Calculated properties

At the r2SCAN ΔSCF on HSE06 geometries level, a Ga atom (bonded to 2 O at 1.83 to 1.85 Å and 2 N at 1.87 to 1.99 Å; bonded to the added N; 1.0 Å into the amorphous InGa3Zn2O8 from the interface) at an O vacancy with 2 N in place of 2 O beside it (charge 0; 0.2 Å into the amorphous InGa3Zn2O8 from the interface) in a stack of amorphous HfO2 on amorphous InGa3Zn2O8 (remark: atoms' shifts narrowly missed their lab check; one small model of the interface; includes a wider rearrangement of the stack; atoms move off their sites) shows a Ga 2p BE shift (reference: mean peak position inside the amorphous InGa₃Zn₂O₈, defect absent) of -1.10 eV.
According to HSE06 ΔSCF on r2SCAN+rVV10 geometries, a surface Ga atom (bonded to 5 O; 1.8 Å below the adsorbate-free surface's top heavy atom) beside reacted WF6 (split into F5W (on Ga and O) and F (on Ga)) on clean β-Ga₂O₃(010) surface (θ = 0.73 nm⁻²) (remark: its lab check passed, but had no case like this; the surface is metastable, as it has a lower form; other products may be lower) has a Ga 2p3/2 binding energy shift relative to the substrate peak of 0.42 eV.
At the DFT-LDA level, B3-type AlN with cation-site occupancies of 4.17% Be and 4.17% Ti (0 GPa, Al₄₄Be₂Ti₂N₄₈ quasirandom supercell, single configuration) (remark: not checked against measurements) shows an a-axis length of 4.337 Å.
According to r²SCAN, interstitial copper atom at a 90° Shockley partial dislocation in germanium in Fd3̄m, #227 (Burgers vector 1/6⟨112⟩, line along ⟨110⟩, glide plane (111), core structure: glide set, with the single-period reconstruction, one defect per 16.1 Å of line) (remark: this method missed its lab check in Si; the clean core has a lower form, which was corrected for) has a defect–dislocation binding energy at midgap EF, q = -1 at the core and q = +1 in the bulk, positive for attraction of 0.81 eV and a defect–dislocation binding energy for q = +1, positive for attraction of 0.48 eV.
At the optB88-vdW//rev-vdW-DF2 level, the reaction CCF3* → CCF2* + F* on Rh(100) (remark: the same calculation in rev-vdW-DF2 missed its lab check) shows a reaction barrier measured from the adsorbed reactant of 0.93 eV.
According to r2SCAN+rVV10, the etch step (*O)SiCl3 + Cl2(g) → *OCl + SiCl4(g) (Cl2 breaking the last Si-O back bond; once the site has reacted with 2 HCl) on α-cristobalite SiO₂(101) with a surface Cl concentration of 4.9 × 10¹⁴ atoms/cm² (cell area 1.63 nm²) (remark: not checked against measurements) has an adsorption energy ΔE_ads of the unreacted species (more negative = more strongly bound) of -0.27 eV, a net energy change from isolated reactants to isolated products of 1.40 eV, an energy change on forming the adsorbed products from the separated reactants of 1.07 eV and an energy required to desorb the volatile reaction product of 0.33 eV.
According to a mean-field microkinetic model on r2SCAN+rVV10//rev-vdW-DF2 (worse than guessing on published processes), thermal ALD of TiSi2 on Si-terminated C49-TiSi2(021) (axes a < c < b) from Ti(CH3)Cl3, then SiH4, then H2 (doses: 10 Pa for 2 s then 100 Pa for 10 s then 100 Pa for 10 s, with 5 s purges) (remark: this model missed its lab check; the model has no sink for the precursor's carbon, so any that stays limits growth; no growth of TiSi2, with solid SiC favoured; that may be false, as this functional puts deposition too far uphill) has a net areal density of Si atoms added per cycle at 100 °C of 0.00 atoms/nm², a net areal density of Ti atoms added per cycle at 100 °C of 0.00 atoms/nm², a net areal density of Si atoms added per cycle at 200 °C of 0.00 atoms/nm², a net areal density of Ti atoms added per cycle at 200 °C of 0.00 atoms/nm², a net areal density of Si atoms added per cycle at 300 °C of 0.0053 atoms/nm² and a net areal density of Ti atoms added per cycle at 300 °C of 0.00 atoms/nm².
According to rev-vdW-DF2//r2SCAN+rVV10, the removal of one surface atom as GaF(g) on initially clean GaAs(110) after adsorption of 22.2 F atoms per nm² (1.35 nm² supercell) (remark: not checked against measurements; a rebuilt layer, which a real surface needn't reach; an upper bound) has an E_rem, lowest value among the sites found, any ligands sourced from the surface of 1.50 eV.
At the RPBE on r2SCAN geometries level, magnesium at an interstitial site in tantalum diboride in P6/mmm, #191 (remark: not checked against measurements; it pushes an atom of B off its site) shows an E_sol(Mg) vs. bulk Mg of 9.39 eV.
According to rev-vdW-DF2, an ordered monolayer of the amine C18H39N (R-NH2 → RNH2*, R = octadecyl) on bare MgO(100) (3.79 molecules per nm², 1 per cell) (remark: this kind of calculation missed its lab check) has a SAM thickness (uncoated surface's top atom to molecules' top atom, H atoms excluded) of 16.8 Å.
According to DD-PBE0 on HSE06 geometries, a magnesium substitutional on aluminum in theta-alumina (charge +1, spin 1, on the Al site with 6 O at a mean 1.93 Å, about Cs symmetry, nucleus: Al with 6 O at 1.87 to 1.97 Å, 1.97 Å from the atom with the most spin, mean of 2 alike) (remark: the isotropic part lacks core polarization) has an isotropic ²⁷Al HFCC of -7.69 MHz and a ²⁷Al anisotropic hyperfine constant b (A∥ = a + 2b) of 0.63 MHz.
At the r²SCAN level, an O atom (bonded to 3 In and 1 Zn; 2.70 Å from the defect) at an O vacancy holding two H (charge +2; as one H on metal and a hydroxyl; the missing O was bonded to 3 In; nearest metals In at 2.0 Å, In at 2.3 Å, In at 2.7 Å, Zn at 2.8 Å and In at 3.5 Å) in a-InZnO (In:Zn = 5:1) (remark: not checked against measurements; a learned potential made the glass; without the cell's charged background, about 0.2 eV higher per unit of positive charge; with the core hole its sign may differ) shows an initial-state chemical shift of the O 1s binding energy from its mean in the defect-free film of 0.45 eV and a ΔEB(O 1s, initial state) with respect to the same site in the defect-free cell of 0.42 eV.
According to RPBE//rev-vdW-DF2, CH₃N(CH₂)CH₂ on the Al/Cu-terminated (101) facet of the θ phase of CuAl₂ (remark: the same calculation in rev-vdW-DF2 missed its lab check) has a formation energy (gas-phase references: CH₄, NH₃, H₂) of 4.32 eV.
At the HSE06+rVV10 on r2SCAN+rVV10 geometries level, one Sc atom on free-standing monolayer 1H-WS2 with O in place of one S of the upper face (remark: not checked against measurements) shows a penetration barrier from above, relative to the landing site of 4.14 eV and an out-of-plane diffusion barrier across the sheet from the bottom side, from the landing site of 2.62 eV.
According to r2SCAN+rVV10, the reaction N-Ta(NtBu)(NEt2)2* + NH2 → N-Ta(NtBu)(NEt2)(NEtCHMe)* + NH3 (hydrogen abstraction by a radical; following N-H* + Ta(NtBu)(NEt2)3 → N-Ta(NtBu)(NEt2)2* + HNEt2; the grafted Ta is bonded to one N of the surface) on θ-TaN(0001) capped by a complete NH layer in place of the next N plane (0.89 nm² supercell) (remark: not checked against measurements; its electronic state is in doubt) has an energy needed to release the adsorbed product into the gas phase of 0.20 eV.
At the r2SCAN+rVV10//rev-vdW-DF2 level, Ni adatom formation via Ni(CH₃N(CH₂)CH₂CH₂N(CH₃)CH₃)* → Ni* + CH₃N(CH₂)CH₂CH₂N(CH₃)CH₃* on the Al-terminated (101̄1) face of Ni₂Al₃ (remark: this method puts whole depositions too far uphill) shows a reaction energy for separately adsorbed reactants and products of 0.12 eV.
According to HSE06 on r2SCAN geometries, a Ga atom (bonded to 4 O; 2.62 Å from the defect) at interstitial H (charge +1; as a hydroxyl; nearest metals Ga at 2.5 Å, Ga at 2.6 Å, In at 2.7 Å, Ga at 3.2 Å and Ga at 3.4 Å) in a-InGaO (In:Ga = 1:5) (remark: such values missed their lab check; a learned potential made the glass; includes a lasting rearrangement of the glass) has a ⁷¹Ga quadrupolar coupling constant C_Q of 17.7 MHz.
At the rev-vdW-DF2 level, O₃ adsorbed on CH₂CHCH₂-precovered Ir(211) with 1.8 CH₂CHCH₂ per nm² (supercell area of 1.09 nm²) (remark: a stray imaginary mode, so a lower structure may lie near; an adsorbed state may be short-lived; it may split as it lands) shows a nearest surface Ir distance from adsorbate O of 1.93 Å and a r_max(O–O), adsorbate-internal bonds of 1.44 Å.
According to DD-r2SCAN, a substitutional carbon dopant neighboring chlorine at an interstitial site in silicon (total magnetic moment 0 μB for q = +1 and 1 μB for q = 0) (remark: such values missed their lab check) has a vertical photoionization energy for electron emission from charge state 0 of 0.52 eV and a vertical PL energy, valence band hole captured by the defect at q = 0 of 0.63 eV.
At the ωB97X-D3(BJ) level, gaseous WCl3F3 shows an electric dipole magnitude of 0.74 D.
At the LAK with a full core hole on r2SCAN geometries level, an O atom (neighbours Zn at 1.82 Å (which has 4 O), Zn at 1.91 Å (4 O), In at 2.14 Å (6 O)) in amorphous indium gallium zinc oxide with an atomic ratio of In:Ga:Zn = 1:1:2 (pristine structure from quench run 8, 1 eV line broadening, absolute energy scale set by the measured peak of ZnO) (remark: not checked against measurements; a learned potential made the glass) shows an O K-edge absorption intensity at the top of peak 1 of 6 (as a cross section) of 0.86 Mb, an O K-edge XAS intensity at the top of peak 2 of 6 (as a cross section) of 0.77 Mb, a photoabsorption cross-section σ at the 3rd of 6 O K-edge peaks of 0.92 Mb, a cross section at the 4th of 6 maxima in the O K-edge XANES of 0.52 Mb, a cross section at the 5th of 6 maxima in the O K-edge XANES of 0.39 Mb and a cross section at the 6th of 6 maxima in the O K-edge XANES of 0.45 Mb.
At the DD-PBE0 on HSE06 geometries level, F on C's site next to Ga on Si's site in 4H-SiC in P63mc (4H polytype, charge +1, spin 1/2, on the hexagonal site of Si and the quasi-cubic site of C, about C1 symmetry, nucleus: Si with 3 C at 1.85 to 1.86 Å, with the most spin) (remark: this charge is never the stable one; the isotropic part lacks core polarization) shows a ²⁹Si Fermi contact term of -231 MHz and a ²⁹Si anisotropic hyperfine parameter b (with A∥ = a + 2b) of -53.3 MHz.
At the PBE0-D3(BJ) on r2SCAN+rVV10 geometries level, the reaction Si-N + CH3OH → Si-OCH3 + H-N of one molecule with one Si-N bond in SiOCN glass (H atomic fraction 11%, model stoichiometry Si₄₀O₄₀N₁₈C₁₀H₁₄) (for cleavage of one typical 1.78 Å bond between the Si under attack (bound to 1 O, 2 N, 1 C) and the departing N (bound to 3 Si, at 109° and 126° to that bond)) (remark: barely checked against measurements; the glass is a bond-switching model; probably about 0.2 eV too low, to judge by coupled cluster on molecules; the attacked bond doesn't fully break; a higher saddle may lie on the way) shows a reaction barrier measured from the free molecule and the empty glass of 2.03 eV and a reaction barrier measured from the molecule's most stable state beside the bond of 2.21 eV.
According to HSE06 on r2SCAN+rVV10 geometries, the 2H polytype of MoSe₂ (P63/mmc) with chlorine replacing 6.25% of the selenium (2.0×10²¹ dopant atoms per cm³) (3D bulk layered phase, charge-neutral ordered dopants, undoped r2SCAN+rVV10 cell, 3m dopant site, no spin-orbit) (remark: not checked against measurements; another form is close in energy, and other methods may prefer it; its carriers are neither clearly free nor bound) has an energy shift of the top of the valence band on doping, with the cores of the host atoms lined up of -0.075 eV, an unfolded weight at the valence band edge Ev of 96 % and a Cl character at the top of the valence band of 0.5 %.
According to r²SCAN, layered hexagonal (held flat) AlN with Ca on 8.33% of the cation sites and Hf on 8.33% of the cation sites (clamped to the wurtzite phase's (0001) plane at -1% biaxial strain, one quasi-random Al40Ca4Hf4N48 cell) (remark: not checked against measurements) has an energy relative to the wurtzite film of 440.1 meV per formula unit.
At the HSE level, the Ga_As substitutional defect near the HfO₂/GaAs(110) interface (d = 3.1 Å from interface 1 on the GaAs side, upper GaAs (110) face contacting HfO₂, 4×Ga coordination) (remark: one site in one model; includes a wider rearrangement of the stack; not converged with the cell's size; this method missed its lab check) shows an ε(+2/0) − E_VBM, GaAs of 0.19 eV, an EC − Et (+2/0, GaAs) of 1.06 eV, a (+2/0) charge transition level above the a-HfO₂ VBM of 3.64 eV and a CTL (+2/0) depth below the a-HfO₂ CBM of 1.92 eV.
At the HISS level, the •Si≡O3 defect near the SiO₂/Si(001) interface (3.1 Å into the amorphous SiO2 from interface 1, total charge 0, reaction: Si• + HF → Si-F + H) (remark: one path at one site in one model; the products have a lower arrangement; not checked against measurements) shows a final-state energy on the reaction path, measured from the unreacted neutral dangling bond and isolated HF of -1.20 eV.
According to LAK on r2SCAN geometries, diamond (Fd-3m) with 3.12% of the C atoms replaced by Si (5.5×10²¹ cm⁻³) (periodically doped with neutral impurities, r2SCAN cell parameters from before doping, excluding SOC) (remark: not checked against measurements) has a ratio of free-carrier concentration in the host bands to dopant concentration of 0.00.
According to HSE06 on r2SCAN geometries, the metal with the most spin at an O vacancy holding one H (charge 0; with one electron trapped on metals) in non-crystalline InGaZnO₄ (remark: not checked against measurements; a learned potential made the glass; this method's Ga and In couplings were 30 to 70% too small in two measured radicals; the isotropic part lacks core polarization; such forms are almost never the stable ones; most sites may ionize in a larger cell; some sites aren't minima in HSE06; some sites ionize in HSE06; some sites have a separate and much higher structure than the next lower charge's) has an a_iso(¹¹⁵In), mean of 21 In sites of 4753 MHz, a Fermi-contact term of the ¹¹⁵In hyperfine interaction (lowest value among 21 sites where that atom is In) of 1437 MHz, an isotropic hyperfine coupling constant (hfcc) of indium-115, maximum for the 21 sites in which that atom is indium of 7978 MHz, an A_iso of ¹¹⁵In, 1σ scatter over 21 sites where that is In of 1964 MHz, an isotropic ¹¹⁵In hyperfine coupling (mean over the 3 sites where it's bonded to 3 O and 1 H) of 5103 MHz and a Fermi contact term for ¹¹⁵In, mean over the 10 sites bonded to 4 O of 5054 MHz.
At the r2SCAN+rVV10 level, the band of the symmetric Ta-Cl stretch of Cl bonded to Ru and Ta (mixed with the Ru-Cl stretch of Cl bonded to Ru and Ta; one mode per cell) at the reacting site after the step TaCl5 → TaCl4* + Cl* on bare (0001)-oriented Ru (1.0 nm² surface cell) (remark: not checked against measurements; the product may have lower forms) shows an IR band intensity per simulation cell (electric field along the surface normal) of 0.4 km/mol.
According to r2SCAN+rVV10, the etch step (*N)2SiF2 + SF4(g) → (*N)SiF3 + *N(SF3) (SF4 breaking the Si-N back bond; once the site has reacted with 1 HF; the site also has a dative bond to *NH2) on β-Si₃N₄(0001) surface with 6.0 NH₂ groups and 6.0 NH groups per nm² (cell area 1.50 nm²) has a vacuum-aligned HOMO level of the starting slab of -4.59 eV, a lowest unoccupied orbital energy of the initial slab on the absolute vacuum scale of -0.72 eV, a top of the slab's occupied states relative to vacuum at the end of the step, with any evolved gas removed of -5.38 eV and an E_LUMO − E_vac of the slab (after the step, any gaseous product desorbed) of -2.29 eV.
According to r2SCAN+rVV10, initially bare Au(111), after adsorbing 10.3 Cl per nm² (0.87 nm² cell) (remark: a rebuilt layer, which a real surface needn't reach; from a provisional projection) has a Cl-Au ICOHP (avg.), added Cl attached to 2 Au of -1.59 eV and a mean Cl-Au bond order (ICOBI) for added Cl bonded to 2 Au of 0.26.